Calculated properties

Al<sub>3</sub>BGa<sub>3</sub>Sb<sub>7</sub> [R3m] was studied in PET-OMat-S+D3(BJ) (machine-learned potential) (remark: without LO-TO splitting), where its highest zone-center phonon equals 528 cm⁻¹.